First-principles data

Crystal & System & Theory & Remark & Result \\
\hline
(2×1)-reconstructed Si(100) surface with each dimer atom capped by a single F & etch step (*Ge)2(*GeF)SiF + HF(g) → (*Ge)(*GeF)SiF2 + *GeH (HF breaking the Si-Ge back bond; Ge in place of three of the site's Si neighbours), computational cell spanning 1.18 nm² in the surface plane & transition-state theory on RPBE//r2SCAN+rVV10 & r2SCAN+rVV10 missed its lab check on barriers & log10 of the rate of crossing the barrier in s⁻¹ (from the gas at 1 Torr, per free site, 25 °C) -20.7; log10 of the rate of crossing the barrier in s⁻¹ (from the gas at 1 Torr, per free site, 250 °C) -10.6; log10 of the rate of crossing the barrier in s⁻¹ (from the gas at 1 Torr, per free site, 600 °C) -5.1 \\
SiO2(101) surface (α-cristobalite) bearing 4.9 OH/nm² as single silanols & reaction O-Hf(NEt2)3* + H2S → O-Hf(NEt2)2(SH)* + HNEt2 (co-reactant's ligand exchange; following O-H* + Hf(NEt2)4 → O-Hf(NEt2)3* + HNEt2; the grafted Hf is bonded to one O and one OH of the surface), cell cross-section 1.63 nm² parallel to the surface & transition-state theory on RPBE//r2SCAN+rVV10 & r2SCAN+rVV10 missed its lab check on barriers; a higher saddle may lie on the way; a lower path may exist & log10 of the rate of crossing the barrier in s⁻¹ (from the gas at 1 Torr, per free site, 100 °C) -8.3; log10 of the rate of crossing the barrier in s⁻¹ (from the gas at 1 Torr, per free site, 200 °C) -6.0; log10 of the rate of crossing the barrier in s⁻¹ (from the gas at 1 Torr, per free site, 300 °C) -4.4; log10 of the rate of crossing the barrier in s⁻¹ (from the gas at 1 Torr, per free site, 400 °C) -3.3 \\